Calculations on AuPd₄La₂Ge₃ (space group P4̄m2, tetragonal) with r2SCAN meta-GGA yield an average Bader volume of La of 21.7 Å³, an average Bader volume of Pd of 20.1 Å³, an average Bader volume of Au of 21.5 Å³ and an average Bader volume of Ge of 17.9 Å³.